Calculated properties

| Compound | Space group | System | Method | Rise of the phonon-limited resistivity with temperature at 300 K in r2SCAN, with any correction for spin-orbit coupling [% per K] |
|---|---|---|---|---|
| monoclinic Sn₄PdNi₂ | C2/m | spin-orbit: if heavy | Ziman's formula (on r2SCAN's electron-phonon coupling, with PBEsol's spin-orbit correction) | 0.353 |
| rhombohedral TiHfC₂ | R-3m | - | Ziman's formula (on r2SCAN's electron-phonon coupling, with PBEsol's spin-orbit correction) | 0.518 |
| tetragonal Hf₂As₃Se | P4mm | spin-orbit: if heavy | Ziman's formula (on r2SCAN's electron-phonon coupling, with PBEsol's spin-orbit correction) | 0.361 |
| Hf3InN | Cmcm | spin-orbit: if heavy | Ziman's formula (on r2SCAN's electron-phonon coupling, with PBEsol's spin-orbit correction) | 0.370 |
| WMoB4 | Pmmn | spin-orbit: if heavy | Ziman's formula (on r2SCAN's electron-phonon coupling, with PBEsol's spin-orbit correction) | 0.477 |
| BaTi2Ge2Te3 | Cmcm | spin-orbit: if heavy | Ziman's formula (on r2SCAN's electron-phonon coupling, with PBEsol's spin-orbit correction) | 0.378 |
| rocksalt thorium mononitride | Fm-3m | spin-orbit: if heavy | Ziman's formula (on r2SCAN's electron-phonon coupling, with PBEsol's spin-orbit correction) | 0.391 |
| TiSiTe | P-3m1 | - | Ziman's formula (on r2SCAN's electron-phonon coupling, with PBEsol's spin-orbit correction) | 0.367 |